First-principles data

Q: What does r²SCAN give for a Ga atom (bonded to 4 O; 3.21 Å from the defect) at interstitial H (charge -1; as H on metal; nearest metals Zn at 1.6 Å, Ga at 1.8 Å, Ga at 2.7 Å, Ga at 2.8 Å and Ga at 2.8 Å) in non-crystalline Ga-Zn oxide of metal composition Ga:Zn = 5:1 (remark: not checked against measurements; a learned potential made the glass; usually not the lowest form at this charge; without the cell's charged background, about 0.2 eV higher per unit of positive charge; with the core hole its sign may differ)?
A: The Ga 1s binding energy shift without final-state effects, relative to the Ga average in the defect-free film is 0.12 eV and the Ga 1s binding energy shift in the initial-state approximation, relative to the same atom without the defect is -0.01 eV.

Q: What does r²SCAN give for a Ga atom (bonded to 4 O; 3.27 Å from the defect) at an O vacancy holding two H (charge +2; as one H on metal and a hydroxyl; the missing O was bonded to 2 In and 2 Zn; nearest metals Zn at 1.9 Å, In at 2.2 Å, In at 2.5 Å, Zn at 2.6 Å and Ga at 3.3 Å) in amorphous In-Ga-Zn oxide (In:Ga:Zn = 1:1:2) (remark: not checked against measurements; a learned potential made the glass; without the cell's charged background, about 0.2 eV higher per unit of positive charge; with the core hole its sign may differ)?
A: The Ga 1s binding energy shift without final-state effects, relative to the Ga average in the defect-free film is 0.04 eV and the Ga 1s binding energy shift in the initial-state approximation, relative to the same atom without the defect is 0.11 eV.

Q: What does r²SCAN give for a Ga atom (bonded to 4 O; to 5 O without the defect; 3.29 Å from the defect) at an O vacancy holding one H (charge -1; as H on metal; the missing O was bonded to 2 In and 1 Ga; nearest metals Ga at 1.5 Å, In at 1.8 Å, In at 2.3 Å, Ga at 3.0 Å and Ga at 3.3 Å) in non-crystalline In-Ga oxide of metal composition In:Ga = 1:1 (remark: not checked against measurements; a learned potential made the glass; it may ionize in a larger cell; metals trap two of the electrons, and in HSE06 such forms are almost never as stable as charge +1; without the cell's charged background, about 0.2 eV higher per unit of positive charge; with the core hole its sign may differ)?
A: The Ga 1s binding energy shift without final-state effects, relative to the Ga average in the defect-free film is 0.31 eV and the Ga 1s binding energy shift in the initial-state approximation, relative to the same atom without the defect is -0.14 eV.

Q: What does r²SCAN give for a Ga atom (bonded to 4 O; 2.30 Å from the defect) at interstitial H (charge -1; as a hydroxyl; nearest metals Ga at 2.3 Å, Zn at 2.6 Å, Ga at 2.6 Å, In at 2.8 Å and In at 2.8 Å) in amorphous indium gallium zinc oxide with an atomic ratio of In:Ga:Zn = 2:1:3 (remark: not checked against measurements; a learned potential made the glass; metals trap two of the electrons, and in HSE06 such forms are almost never as stable as charge +1; includes a lasting rearrangement of the glass; without the cell's charged background, about 0.2 eV higher per unit of positive charge; with the core hole its sign may differ)?
A: The Ga 1s binding energy shift without final-state effects, relative to the Ga average in the defect-free film is -0.15 eV and the Ga 1s binding energy shift in the initial-state approximation, relative to the same atom without the defect is 0.01 eV.

Task: estimate the r²SCAN result for a Ga atom (bonded to 4 O; 3.97 Å from the defect) at interstitial H (charge -1; as H on metal; nearest metals Zn at 1.6 Å, Zn at 1.8 Å, Ga at 2.8 Å, Zn at 2.9 Å and Zn at 2.9 Å) in amorphous Ga-Zn oxide (Ga:Zn = 1:1) (remark: not checked against measurements; a learned potential made the glass; usually not the lowest form at this charge; without the cell's charged background, about 0.2 eV higher per unit of positive charge; with the core hole its sign may differ).
Answer: Ga 1s binding energy shift without final-state effects, relative to the Ga average in the defect-free film -0.27 eV and Ga 1s binding energy shift in the initial-state approximation, relative to the same atom without the defect -0.19 eV

Q: What does r²SCAN give for a Ga atom (bonded to 4 O; 3.65 Å from the defect) at an O vacancy (charge 0; the missing O was bonded to 1 In, 1 Ga and 1 Zn; nearest metals Ga at 1.6 Å, Zn at 1.8 Å, In at 2.5 Å, Zn at 3.2 Å and Ga at 3.3 Å) in amorphous indium gallium zinc oxide with an atomic ratio of In:Ga:Zn = 1:2:1 (remark: not checked against measurements; a learned potential made the glass; with the core hole its sign may differ)?
A: The Ga 1s binding energy shift without final-state effects, relative to the Ga average in the defect-free film is -0.03 eV and the Ga 1s binding energy shift in the initial-state approximation, relative to the same atom without the defect is 0.20 eV.

Task: estimate the r²SCAN result for a Ga atom (bonded to 4 O; 2.22 Å from the defect) at interstitial H (charge -1; as H on metal; nearest metals Ga at 1.6 Å, Ga at 2.2 Å, Ga at 2.6 Å, In at 2.8 Å and Ga at 3.1 Å) in non-crystalline In-Ga oxide of metal composition In:Ga = 1:2 (remark: not checked against measurements; a learned potential made the glass; usually not the lowest form at this charge; without the cell's charged background, about 0.2 eV higher per unit of positive charge; with the core hole its sign may differ).
Answer: Ga 1s binding energy shift without final-state effects, relative to the Ga average in the defect-free film -0.31 eV and Ga 1s binding energy shift in the initial-state approximation, relative to the same atom without the defect -0.03 eV

Q: What does r²SCAN give for a Ga atom (bonded to 4 O; 3.15 Å from the defect) at an O vacancy holding one H (charge +1; as H on metal; the missing O was bonded to 2 Ga and 1 Zn; nearest metals Ga at 1.8 Å, Zn at 2.0 Å, Ga at 2.8 Å, Zn at 3.3 Å and Ga at 3.5 Å) in amorphous indium gallium zinc oxide with an atomic ratio of In:Ga:Zn = 1:3:2 (remark: not checked against measurements; a learned potential made the glass; includes a lasting rearrangement of the glass; without the cell's charged background, about 0.2 eV higher per unit of positive charge; with the core hole its sign may differ)?
A: The Ga 1s binding energy shift without final-state effects, relative to the Ga average in the defect-free film is -0.13 eV and the Ga 1s binding energy shift in the initial-state approximation, relative to the same atom without the defect is -0.14 eV.

Task: estimate the r²SCAN result for a Ga atom (bonded to 4 O; 3.75 Å from the defect) at an O vacancy holding one H (charge +1; as H on metal; the missing O was bonded to 4 Zn; nearest metals Zn at 1.7 Å, Zn at 1.9 Å, Zn at 2.1 Å, Zn at 2.4 Å and Zn at 3.4 Å) in non-crystalline Ga-Zn oxide of metal composition Ga:Zn = 1:2 (remark: not checked against measurements; a learned potential made the glass; without the cell's charged background, about 0.2 eV higher per unit of positive charge; with the core hole its sign may differ).
Answer: Ga 1s binding energy shift without final-state effects, relative to the Ga average in the defect-free film -0.26 eV and Ga 1s binding energy shift in the initial-state approximation, relative to the same atom without the defect -0.22 eV

Q: What does r²SCAN give for a Ga atom (bonded to 4 O; 3.87 Å from the defect) at an O vacancy holding one H (charge -1; as H on metal; the missing O was bonded to 3 Ga; nearest metals Ga at 1.7 Å, Ga at 1.8 Å, Ga at 2.2 Å, In at 3.2 Å and Ga at 3.4 Å) in amorphous In-Ga oxide (In:Ga = 1:5) (remark: not checked against measurements; a learned potential made the glass; metals trap two of the electrons, and in HSE06 such forms are almost never as stable as charge +1; without the cell's charged background, about 0.2 eV higher per unit of positive charge; with the core hole its sign may differ)?
A: The Ga 1s binding energy shift without final-state effects, relative to the Ga average in the defect-free film is -0.67 eV and the Ga 1s binding energy shift in the initial-state approximation, relative to the same atom without the defect is -0.35 eV.

Q: What does r²SCAN give for a Ga atom (bonded to 4 O; 3.95 Å from the defect) at interstitial H (charge -1; as H on metal; nearest metals Zn at 1.7 Å, Ga at 1.9 Å, Zn at 2.1 Å, Ga at 2.4 Å and Zn at 2.9 Å) in amorphous indium gallium zinc oxide with an atomic ratio of In:Ga:Zn = 1:3:6 (remark: not checked against measurements; a learned potential made the glass; usually not the lowest form at this charge; without the cell's charged background, about 0.2 eV higher per unit of positive charge; with the core hole its sign may differ)?
A: The Ga 1s binding energy shift without final-state effects, relative to the Ga average in the defect-free film is 0.35 eV and the Ga 1s binding energy shift in the initial-state approximation, relative to the same atom without the defect is -0.30 eV.

Q: What does r²SCAN give for a Ga atom (bonded to 5 O; 3.83 Å from the defect) at interstitial H (charge +1; as a hydroxyl; nearest metals Ga at 2.2 Å, Ga at 2.4 Å, Zn at 2.5 Å, In at 3.0 Å and In at 3.0 Å) in amorphous indium gallium zinc oxide with an atomic ratio of In:Ga:Zn = 3:2:1 (remark: not checked against measurements; a learned potential made the glass; without the cell's charged background, about 0.2 eV higher per unit of positive charge; with the core hole its sign may differ)?
A: The Ga 1s binding energy shift without final-state effects, relative to the Ga average in the defect-free film is 0.10 eV and the Ga 1s binding energy shift in the initial-state approximation, relative to the same atom without the defect is 0.07 eV.

Task: estimate the r²SCAN result for a Ga atom (bonded to 4 O; 2.50 Å from the defect) at an O vacancy holding two H (charge +2; as one H on metal and a hydroxyl; the missing O was bonded to 1 In and 2 Ga; nearest metals Ga at 1.8 Å, In at 2.2 Å, Ga at 2.5 Å, Ga at 3.4 Å and Ga at 3.8 Å) in amorphous indium gallium zinc oxide with an atomic ratio of In:Ga:Zn = 2:3:1 (remark: not checked against measurements; a learned potential made the glass; without the cell's charged background, about 0.2 eV higher per unit of positive charge; with the core hole its sign may differ).
Answer: Ga 1s binding energy shift without final-state effects, relative to the Ga average in the defect-free film 0.00 eV and Ga 1s binding energy shift in the initial-state approximation, relative to the same atom without the defect 0.22 eV

Q: What does r²SCAN give for a Ga atom (bonded to 4 O; 3.08 Å from the defect) at interstitial H (charge -1; as H on metal; nearest metals Ga at 1.6 Å, Ga at 2.0 Å, Ga at 3.1 Å, Ga at 3.6 Å and Ga at 3.6 Å) in glassy Ga<sub>2</sub>O<sub>3</sub> (remark: not checked against measurements; a learned potential made the glass; usually not the lowest form at this charge; without the cell's charged background, about 0.2 eV higher per unit of positive charge; with the core hole its sign may differ)?
A: The Ga 1s binding energy shift without final-state effects, relative to the Ga average in the defect-free film is -0.08 eV and the Ga 1s binding energy shift in the initial-state approximation, relative to the same atom without the defect is 0.02 eV.

Task: estimate the r²SCAN result for a Ga atom (bonded to 5 O; 3.65 Å from the defect) at interstitial H (charge -1; as a hydroxyl; nearest metals Ga at 2.4 Å, Ga at 2.5 Å, In at 2.5 Å, Ga at 3.3 Å and Ga at 3.5 Å) in amorphous indium gallium zinc oxide with an atomic ratio of In:Ga:Zn = 1:4:1 (remark: not checked against measurements; a learned potential made the glass; the structure isn't a minimum in HSE06; metals trap two of the electrons, and in HSE06 such forms are almost never as stable as charge +1; includes a lasting rearrangement of the glass; without the cell's charged background, about 0.2 eV higher per unit of positive charge; with the core hole its sign may differ).
Answer: Ga 1s binding energy shift without final-state effects, relative to the Ga average in the defect-free film 0.08 eV and Ga 1s binding energy shift in the initial-state approximation, relative to the same atom without the defect 0.12 eV

Q: What does r²SCAN give for a Ga atom (bonded to 4 O; 2.71 Å from the defect) at interstitial H (charge -1; as a hydroxyl; nearest metals Ga at 2.5 Å, Zn at 2.5 Å, Ga at 2.5 Å, Ga at 2.7 Å and Ga at 2.8 Å) in non-crystalline Ga-Zn oxide of metal composition Ga:Zn = 2:1 (remark: not checked against measurements; a learned potential made the glass; metals trap two of the electrons; without the cell's charged background, about 0.2 eV higher per unit of positive charge; with the core hole its sign may differ)?
A: The Ga 1s binding energy shift without final-state effects, relative to the Ga average in the defect-free film is -0.33 eV and the Ga 1s binding energy shift in the initial-state approximation, relative to the same atom without the defect is -0.26 eV.

Task: estimate the r²SCAN result for a Ga atom (bonded to 4 O; 1.95 Å from the defect) at an O vacancy with one H 4.4 Å away (charge +1; as H on metal; the missing O was bonded to 2 Ga and 1 Zn; the metals nearest to the vacant site are Ga at 1.8 Å, Ga at 2.0 Å, Zn at 2.7 Å, Zn at 2.9 Å and Zn at 3.2 Å) in amorphous InGaZnO<sub>4</sub> generated with a cooling rate of 3 K/ps (remark: not checked against measurements; a learned potential made the glass; without the cell's charged background, about 0.2 eV higher per unit of positive charge; with the core hole its sign may differ).
Answer: Ga 1s binding energy shift without final-state effects, relative to the Ga average in the defect-free film 0.28 eV and Ga 1s binding energy shift in the initial-state approximation, relative to the same atom without the defect 0.11 eV

Q: What does r²SCAN give for a Ga atom (bonded to 4 O; 3.54 Å from the defect) at an O vacancy (charge +2; the missing O was bonded to 2 In, 1 Ga and 1 Zn; nearest metals Ga at 1.6 Å, Zn at 1.9 Å, In at 2.5 Å, In at 2.7 Å and In at 3.3 Å) in amorphous indium gallium zinc oxide with an atomic ratio of In:Ga:Zn = 2:1:2 (remark: not checked against measurements; a learned potential made the glass; includes a lasting rearrangement of the glass; without the cell's charged background, about 0.2 eV higher per unit of positive charge; with the core hole its sign may differ)?
A: The Ga 1s binding energy shift without final-state effects, relative to the Ga average in the defect-free film is 0.88 eV and the Ga 1s binding energy shift in the initial-state approximation, relative to the same atom without the defect is 0.75 eV.

Q: What does r²SCAN give for a Ga atom (bonded to 4 O; 3.06 Å from the defect) at interstitial H (charge -1; as a hydroxyl; nearest metals In at 2.6 Å, In at 2.6 Å, In at 2.7 Å, Ga at 3.1 Å and In at 3.1 Å) in amorphous indium gallium zinc oxide with an atomic ratio of In:Ga:Zn = 4:1:1 (remark: not checked against measurements; a learned potential made the glass; metals trap two of the electrons, and in HSE06 such forms are almost never as stable as charge +1; includes a lasting rearrangement of the glass; without the cell's charged background, about 0.2 eV higher per unit of positive charge; with the core hole its sign may differ)?
A: The Ga 1s binding energy shift without final-state effects, relative to the Ga average in the defect-free film is 0.20 eV and the Ga 1s binding energy shift in the initial-state approximation, relative to the same atom without the defect is 0.07 eV.

Task: estimate the r²SCAN result for a Ga atom (bonded to 4 O; 2.70 Å from the defect) at an O vacancy (charge +2; the missing O was bonded to 1 Ga and 2 Zn; nearest metals Zn at 2.0 Å, Zn at 2.7 Å, Ga at 2.7 Å, Zn at 2.8 Å and Zn at 3.0 Å) in amorphous Ga-Zn oxide (Ga:Zn = 1:5) (remark: not checked against measurements; a learned potential made the glass; includes a lasting rearrangement of the glass; without the cell's charged background, about 0.2 eV higher per unit of positive charge; with the core hole its sign may differ).
Answer: Ga 1s binding energy shift without final-state effects, relative to the Ga average in the defect-free film 0.35 eV and Ga 1s binding energy shift in the initial-state approximation, relative to the same atom without the defect 0.31 eV

Task: estimate the r²SCAN result for a Ga atom (bonded to 6 O; to 5 O without the defect; 2.66 Å from the defect) at interstitial H (charge -1; as a hydroxyl; nearest metals Ga at 2.7 Å, Ga at 2.7 Å, In at 2.8 Å, In at 2.8 Å and Ga at 3.2 Å) in non-crystalline In-Ga oxide of metal composition In:Ga = 3:1 (remark: not checked against measurements; a learned potential made the glass; metals trap two of the electrons, and in HSE06 such forms are almost never as stable as charge +1; includes a lasting rearrangement of the glass; without the cell's charged background, about 0.2 eV higher per unit of positive charge; with the core hole its sign may differ).
Answer: Ga 1s binding energy shift without final-state effects, relative to the Ga average in the defect-free film -0.28 eV and Ga 1s binding energy shift in the initial-state approximation, relative to the same atom without the defect -0.48 eV